DFT results

## wurtzite CoO(0001) with 5.7 bridging OH per nm² (a model of cobalt's native oxide), reaction [C4H9O3P]H* + Ru(EtCp)2 → [C4H9O3P]Ru(EtCp)* + EtCpH (Ru(EtCp)2 = bis(ethylcyclopentadienyl)ruthenium) at a full inhibitor layer of butylphosphonic acid (bound by BuPO3H2 → PC4H10O3* + H*; 2.8 per nm²), 1.40 nm² cell, gas at 10 Pa
transition-state theory on rev-vdW-DF2//r²SCAN+rVV10 results
remark: not checked against measurements; the separated products may be too high; this method nearly closes the oxide's gap; with estimated vibrations
Arrhenius activation energy of desorption of the gaseous product (250 °C): 1.43 eV
log10 of the rate constant of desorption of the gaseous product in s⁻¹ (250 °C): 5.2

## amorphous MoO3 with 4.1 OH per nm² (a model of molybdenum's native oxide), carrying the product of O-H* + Ru(tmm)(CO)3 → O-Ru(CO)3(tmm·H)*, reaction Ru(CO)3(tmm·H)* + H2 → Ru(CO)2(tmm·H)(H2)* + CO, 1.46 nm² cell, gas at 10 Pa
transition-state theory on optB88-vdW//r²SCAN+rVV10 results
remark: not checked against measurements; one patch of a glass that a learned potential made; the ligand could probably leave far faster unaided; with estimated vibrations
Arrhenius activation energy of the reaction from the adsorbed state (250 °C): 1.47 eV
log10 of the rate constant of the reaction from the adsorbed state in s⁻¹ (250 °C): -0.7
log10 of the reverse rate constant in s⁻¹ (250 °C): 9.3
log10 of the reaction probability per collision (250 °C): -12.1

## amorphous SiO2 with 4.1 OH/nm², MoO2Cl2 adsorbed on a full inhibitor layer of phenylphosphonic acid (bound by PhPO3H2 + OH* → PC6H6O3* + H2O; 3.4 per nm²), 1.45 nm² cell
transition-state theory on ωB97M-V//r²SCAN+rVV10 results
remark: not checked against measurements; one patch of a glass that a learned potential made; the slab has a lower form; with estimated vibrations
Arrhenius activation energy of molecular desorption (400 °C): 1.17 eV
log10 of the rate constant of molecular desorption in s⁻¹ (250 °C): 6.6
log10 of the rate constant of molecular desorption in s⁻¹ (400 °C): 9.2
log10 of the rate constant of molecular desorption in s⁻¹ (550 °C): 10.8

## amorphous Si3N4 slab terminated by F (4.3 per nm²) and NH (4.3 per nm²), reaction Ru(PhEt)(Et-chd) → Ru(PhEt)* + Et-chd (Ru(PhEt)(Et-chd) = (1-ethyl-1,4-cyclohexadiene)(ethylbenzene)ruthenium), 1.16 nm² cell, gas at 10 Pa
transition-state theory on r²SCAN+rVV10 results
remark: this method missed its lab check on sticking probabilities; a higher saddle may lie on the way; a lower path may exist; an approximate top, which may be no true saddle; crowded by its periodic images; its edge-sharing tetrahedra may be unusually reactive; one patch of a glass that a learned potential made; the slab has a lower form
log10 of the net rate per site in s⁻¹, ignoring competing reactions (150 °C): -14.8
log10 of the net rate per site in s⁻¹, ignoring competing reactions (250 °C): -12.1
log10 of the net rate per site in s⁻¹, ignoring competing reactions (350 °C): -10.2
log10 of the net rate per site in s⁻¹, ignoring competing reactions (450 °C): -8.9

## bare TiN(100), reaction [C2H2N3]* + Mo(CO)6 → [C2H2N3]Mo(CO)5* + CO at a full inhibitor layer of 1,2,4-triazole (bound by triazole → C2H2N3* + ½ H2; 5.6 per nm²), 1.78 nm² cell, gas at 10 Pa
transition-state theory on rev-vdW-DF2//r²SCAN+rVV10 results
remark: not checked against measurements; from a constrained structure, not a true saddle; with estimated vibrations
log10 of the net rate per site in s⁻¹, ignoring competing reactions (150 °C): -9.7
log10 of the net rate per site in s⁻¹, ignoring competing reactions (250 °C): -8.2
log10 of the net rate per site in s⁻¹, ignoring competing reactions (350 °C): -7.2

## clean Ru(0001), tricarbonyl(trimethylenemethane)ruthenium adsorbed on a full inhibitor layer of FC6H4NH2 (bound by FC6H4NH2 → C6H5NF* + ½ H2; 2.5 per nm²), less one molecule per cell,, 1.57 nm² cell, gas at 10 Pa
transition-state theory on optB88-vdW//r²SCAN+rVV10 results
remark: not checked against measurements; it binds more strongly between the inhibitors; with estimated vibrations
log10 of the equilibrium fractional coverage by the intact molecule, ignoring reactions (250 °C): -11.3

## clean W(110), H2 adsorbed on a full inhibitor layer of HCOOH (bound by HCOOH → CHO2* + ½ H2; 7.4 per nm²), 1.48 nm² cell
RPBE//r²SCAN+rVV10 results
remark: r2SCAN+rVV10 missed its lab check on layers' densities and losses
molecular adsorption energy (negative if bound): 0.04 eV

## adsorbate-free (010) face of NiSi (Miller indices referred to the Pnma cell with b shortest), bis(ethylcyclopentadienyl)ruthenium adsorbed on a full inhibitor layer of butanethiol (bound by BuSH → C4H9S* + H*; 4.4 per nm²), 1.13 nm² cell
r²SCAN+rVV10 results
remark: not checked against measurements; the slab has a lower form
molecular adsorption energy (negative if bound): -0.83 eV

## clean Cu(111), reaction C8H18O3P* → C8H17* + HO3P* at a full inhibitor layer of octylphosphonic acid (bound by OctPO3H2 → PC8H18O3* + ½ H2; 5.4 per nm²), 1.48 nm² cell
transition-state theory on r²SCAN+rVV10 results
remark: this method missed its lab check on layers' densities and losses; a higher saddle may lie on the way; a surface atom is also pulled from its site; an unconfirmed saddle; faster ways of decomposing weren't searched; other bonds change too; the product can fall back, so it assumes a further step that takes 1 s; the products may lie far above their lowest places; with estimated vibrations
log10 of the net rate per site in s⁻¹, ignoring competing reactions (150 °C): -30.3
log10 of the net rate per site in s⁻¹, ignoring competing reactions (250 °C): -24.5
log10 of the net rate per site in s⁻¹, ignoring competing reactions (350 °C): -20.6
log10 of the net rate per site in s⁻¹, ignoring competing reactions (450 °C): -17.8

## bare cubic-phase TaN(100) with a distortion, reaction Ta(NMe2)5 → Ta(NMe2)4* + NMe2* (Ta(NMe2)5 = pentakis(dimethylamido)tantalum) at a full inhibitor layer of aniline (bound by aniline → C6H6N* + ½ H2; 3.9 per nm²), less one molecule per cell,, 1.54 nm² cell, gas at 10 Pa
transition-state theory on r²SCAN+rVV10 results
remark: not checked against measurements; from a constrained structure, not a true saddle; its electronic state is in doubt; the ideal slab's distortion is peculiar to this cell; with estimated vibrations
Arrhenius activation energy of the reaction from the adsorbed state (250 °C): 2.24 eV
log10 of the prefactor of the reaction from the adsorbed state in s⁻¹ (250 °C): 10.2
log10 of the rate constant of the reaction from the adsorbed state in s⁻¹ (250 °C): -11.3
log10 of the reaction probability per collision (250 °C): -21.5

## amorphous Al2O3 with 7.2 × 10¹⁴ F atoms/cm², reaction Ru(EtCp)2 → Ru(EtCp)* + EtCp* (Ru(EtCp)2 = bis(ethylcyclopentadienyl)ruthenium), 1.11 nm² cell
HSE06-D3(BJ)//r²SCAN+rVV10 results
remark: not checked against measurements; one patch of a glass that a learned potential made; the slab has a lower form
reaction energy (from the separated reactants to the adsorbed products): 1.75 eV

## hydroxylated monoclinic ZrO2(-111), with 4.5 bridging OH per nm², reaction Ru(C6H6)(chd) → Ru(C6H6)* + chd (Ru(C6H6)(chd) = (benzene)(1,3-cyclohexadiene)ruthenium), 1.33 nm² cell
optB88-vdW//r²SCAN+rVV10 results
remark: r2SCAN+rVV10 missed its lab check on barriers; a lower path may exist
activation barrier (from the adsorbed state): 1.99 eV
transition-state energy (relative to the separated reactants): 0.96 eV

## amorphous HfO2 with 6.7 OH/nm², reaction C4H11O3Si* + H2O → Si(nBu)(OH)3 + OH* at a full inhibitor layer of butyltrihydroxysilane (bound by Si(nBu)(OH)3 + OH* → SiC4H11O3* + H2O; 4.2 per nm²), 1.19 nm² cell
HSE06-D3(BJ)//r²SCAN+rVV10 results
remark: r2SCAN+rVV10 missed its lab check on layers' densities and losses; a higher saddle may lie on the way; a lower path may exist; one patch of a glass that a learned potential made; the reference surface relaxed to a lower form
activation barrier (from the adsorbed state): 1.12 eV
transition-state energy (relative to the separated reactants): 0.37 eV

## clean Co(0001), reaction [C5H7O2]* + CoCp(CO)2 → [C5H7O2]Co(C5H5)(CO)* + CO (CoCp(CO)2 = dicarbonyl(cyclopentadienyl)cobalt) at a full inhibitor layer of acetylacetone (enol) (bound by Hacac → C5H7O2* + ½ H2; 2.7 per nm²), 1.47 nm² cell, gas at 10 Pa
transition-state theory on r²SCAN+rVV10 results
remark: not checked against measurements; a higher saddle may lie on the way; no saddle was found; the products lie above the transition state; with estimated vibrations
log10 of the net rate per site in s⁻¹, ignoring competing reactions (150 °C): -21.1
log10 of the net rate per site in s⁻¹, ignoring competing reactions (250 °C): -17.3
log10 of the net rate per site in s⁻¹, ignoring competing reactions (350 °C): -14.7

## (0001) facet of hexagonal La2O3 bearing 10.0 hydroxyl (OH) groups per square nanometer, reaction O-H* + HfCl4 → O-HfCl3* + HCl at a full inhibitor layer of aniline (bound by aniline + OH* → C6H6N* + H2O; 3.3 per nm²), less one molecule per cell,, 1.20 nm² cell
ωB97M-V//r²SCAN+rVV10 results
remark: not checked against measurements; the slab has a lower form; the surface has many forms, and lower ones may exist
reaction energy (from the separated reactants to the separated products): -1.70 eV

## Si0.5Ge0.5(100)-(2×1), with one H on each dimer atom, reaction Ge-H* + MoF6 → Ge-MoF5* + HF, 1.22 nm² cell
HSE06-D3(BJ)//r²SCAN+rVV10 results
remark: not checked against measurements; one random arrangement of the alloy
reaction energy (from the separated reactants to the adsorbed products): -0.29 eV
reaction energy (from the separated reactants to the separated products): -0.16 eV
desorption energy of the gaseous product: 0.13 eV

## clean Rh(111), MoCl5 adsorbed on a full inhibitor layer of butanethiol (bound by BuSH → C4H9S* + ½ H2; 7.0 per nm²), less one molecule per cell,, 0.99 nm² cell, gas at 10 Pa
transition-state theory on rev-vdW-DF2//r²SCAN+rVV10 results
remark: not checked against measurements; each molecule is taken to wait as the bound ion; its electronic state is in doubt; r2SCAN+rVV10's magnetism here may be an artefact; the adsorbed precursor is ionized, so this holds only at about one per cell; the reference layer relaxed to a lower form; with estimated vibrations
log10 of the equilibrium fractional coverage by the intact molecule, ignoring reactions (400 °C): -4.9

## bare Mo(110), reaction MoF6 → MoF4* + F* + F* at a full inhibitor layer of trimethoxy(propyl)silane (bound by Si(nPr)(OMe)3 → SiC5H13O2* + CH2O* + ½ H2; 2.0 per nm²), 1.54 nm² cell
rev-vdW-DF2//r²SCAN+rVV10 results
remark: not checked against measurements; the inhibitors move aside, over an unknown barrier; the top may be a constrained point on the way into the layer
transition-state energy (relative to the separated reactants): -1.40 eV

## bare tetragonal W2N(001), of the β-Mo2N type, reaction Hf(NMe2)4 → C8H23HfN4* + H* (by C-H scission, on the surface's metal atoms; Hf(NMe2)4 = tetrakis(dimethylamido)hafnium), 1.46 nm² cell, gas at 10 Pa
transition-state theory on r²SCAN+rVV10 results
remark: this method missed its lab check on sticking probabilities; its electronic state is in doubt; the slab has a lower form
log10 of the reverse rate constant in s⁻¹ (250 °C): 0.3

## amorphous WO3 with 4.1 OH per nm² (a model of tungsten's native oxide), carrying the product of O-H* + Ru(EtCp)(dmpd) → O-Ru(EtCp)* + Hdmpd, reaction Ru(EtCp)* + H2 → RuH* + EtCpH, 1.46 nm² cell
rev-vdW-DF2//r²SCAN+rVV10 results
remark: not checked against measurements; one patch of a glass that a learned potential made; the precursor's own reaction is doubtful
reaction energy (from the separated reactants to the adsorbed products): 0.05 eV
reaction energy (from the separated reactants to the separated products, with the surface annealed): 2.49 eV

## clean Pt(111), reaction Ru(tmm)(CO)3 → C7H5O3Ru* + H* (by C-H scission; Ru(tmm)(CO)3 = tricarbonyl(trimethylenemethane)ruthenium) at a full inhibitor layer of acetic acid (bound by AcOH → C2H3O2* + ½ H2; 7.2 per nm²), less one molecule per cell,, 1.67 nm² cell
r²SCAN+rVV10 results
remark: not checked against measurements; the top may be a constrained point on the way into the layer
transition-state energy (relative to the separated reactants): 1.68 eV
shift of the transition-state energy by the inhibitor (inhibited less uninhibited surface, each at its best site): 4.71 eV